1. heavily Zn-doped GaAlAs2 (P-4m2) with 6.25% substitution on the Ga sublattice (6.8×10²⁰ cm⁻³), neutral dopants arranged periodically in an ordered alloy, fixed undoped r2SCAN cell, without spin-orbit interaction: LAK on r²SCAN geometries (remark: not checked against measurements) E_c(Γ) − E_CBM in the undoped host 0.143 eV, conduction valley shift (E_Γ − E_c)_doped − (E_Γ − E_c)_undoped 0.019 eV, E_c(0.94 of Γ→M) − E_CBM in the undoped host 0.248 eV, change on doping in the energy of the conduction valley at 0.94 of the way from Γ to M relative to the band edge 0.002 eV